formula & system & functional & remark & bond dissociation energy (BDE) at 0 K [eV] \\
\hline
Al(NH2)2 → Al(NH2) + NH2 (gas phase) & - & r²SCAN-D4//ωB97X-D3(BJ) & not checked against measurements & 2.78 \\
the gas-phase dissociation SnEt3 → SnEt2 + C2H5 & - & r²SCAN-D4//ωB97X-D3(BJ) & not checked against measurements & 1.45 \\
gas-phase dissociation Si(iBu)F3 → Si(iBu)F2 + F & - & PBE0-D3(BJ)//ωB97X-D3(BJ) & not checked against measurements & 6.77 \\
the gas-phase dissociation ZnF(OH) → ZnF + OH & - & ωB97M-V//ωB97X-D3(BJ) & not checked against measurements & 4.11 \\
removal of one fluorine atom from an isolated TiFCl3 molecule to leave TiCl3 & - & B2GP-PLYP-D3(BJ)//ωB97X-D3(BJ) & not checked against measurements & 5.54 \\
dimer-to-monomer reaction (AlF3)2 → AlF3 + AlF3 in the vapor phase & - & PBE0-D3(BJ)//ωB97X-D3(BJ) & not checked against measurements & 2.06 \\
gas-phase dissociation AlMe(OMe)2 → AlMe(OMe) + OCH3 & - & r²SCAN-D4//ωB97X-D3(BJ) & not checked against measurements & 4.62 \\
the gas-phase dissociation Hf(CF3)(OMe)3 → Hf(CF3)(OMe)2 + OCH3 & - & r²SCAN-D4//ωB97X-D3(BJ) & not checked against measurements & 5.24 \\
gas-phase dissociation AlHMe → AlMe + H & - & B2GP-PLYP-D3(BJ)//ωB97X-D3(BJ) & not checked against measurements & 1.94 \\
the gas-phase dissociation SbF4 → SbF3 + F & - & CCSD(T)//ωB97X-D3(BJ) & not checked against measurements & 1.70 \\
the gas-phase dissociation SiOI2 → SiI2 + O & - & CCSD(T)//ωB97X-D3(BJ) & not checked against measurements & 5.50 \\
Sn(SiH3)3 → Sn(SiH3)2 + SiH3 (gas phase) & - & CCSD(T)//ωB97X-D3(BJ) & not checked against measurements & 1.95 \\
gas-phase dissociation Rh(thd)(CO) → Rh(CO) + thd & thd: 2,2,6,6-tetramethyl-3,5-heptanedionato & B2GP-PLYP-D3(BJ)//ωB97X-D3(BJ) & not checked against measurements & 3.61 \\
gas-phase dissociation AlH2Ph → AlHPh + H & - & PBE0-D3(BJ)//ωB97X-D3(BJ) & not checked against measurements & 3.42 \\
the gas-phase dissociation SnMe(OH)3 → SnMe(OH)2 + OH & - & B2GP-PLYP-D3(BJ)//ωB97X-D3(BJ) & not checked against measurements & 3.90 \\
gas-phase dissociation SnH2(NHMe2) → SnH(NHMe2) + H & - & CCSD(T)//ωB97X-D3(BJ) & not checked against measurements & 2.79 \\
gas-phase dissociation MgH(NHMe) → MgH + NHMe & - & B2GP-PLYP-D3(BJ)//ωB97X-D3(BJ) & not checked against measurements & 3.19 \\
gas-phase dissociation SiH3(OEt) → SiH2(OEt) + H & - & CCSD(T)//ωB97X-D3(BJ) & not checked against measurements & 3.94 \\
gas-phase dissociation InH(OMe) → InH + OCH3 & - & CCSD(T)//ωB97X-D3(BJ) & not checked against measurements & 1.82 \\
BH3(NH3) → BH3 + NH3 (gas phase) & - & PBE0-D3(BJ)//ωB97X-D3(BJ) & not checked against measurements & 1.28 \\
removal of one iodine atom from an isolated WO2I molecule to leave WO2 & - & PBE0-D3(BJ)//ωB97X-D3(BJ) & not checked against measurements & 3.53 \\
removal of one hydrogen atom from an isolated TiH3(SH) molecule to leave TiH2(SH) & - & CCSD(T)//ωB97X-D3(BJ) & not checked against measurements & 2.41 \\
removal of one hydrogen atom from an isolated AlH3(NH3) molecule to leave AlH2(NH3) & - & CCSD(T)//ωB97X-D3(BJ) & not checked against measurements & 3.74 \\
gas-phase dissociation ZrCl3(OPh) → ZrCl2(OPh) + Cl & - & r²SCAN-D4//ωB97X-D3(BJ) & not checked against measurements & 5.01 \\
gas-phase dissociation SiH2(iPr) → SiH(iPr) + H & - & ωB97M-V//ωB97X-D3(BJ) & not checked against measurements & 2.72 \\
removal of one chlorine atom from an isolated TaCl(NH2) molecule to leave Ta(NH2) & - & ωB97M-V//ωB97X-D3(BJ) & not checked against measurements; a ground state's spin is unsure; spin-contaminated & 5.02 \\
loss of one Sn atom from Sn(SiH3) to give SiH3 in the gas phase & - & B2GP-PLYP-D3(BJ)//ωB97X-D3(BJ) & not checked against measurements; an atom's spin-orbit lowering may be too small & 2.17 \\
removal of one oxygen atom from an isolated WO2Cl molecule to leave WOCl & - & r²SCAN-D4//ωB97X-D3(BJ) & not checked against measurements & 7.33 \\
removal of one fluorine atom from an isolated GaFCl2 molecule to leave GaCl2 & - & r²SCAN-D4//ωB97X-D3(BJ) & not checked against measurements & 5.10 \\
SO(OH) → SO + OH (gas phase) & - & PBE0-D3(BJ)//ωB97X-D3(BJ) & not checked against measurements & 2.86 \\
IrCl(CO) → IrCl + CO (gas phase) & - & PBE0-D3(BJ)//ωB97X-D3(BJ) & not checked against measurements & 2.84 \\
removal of one fluorine atom from an isolated SiFBr molecule to leave SiBr & - & PBE0-D3(BJ)//ωB97X-D3(BJ) & not checked against measurements & 6.05 \\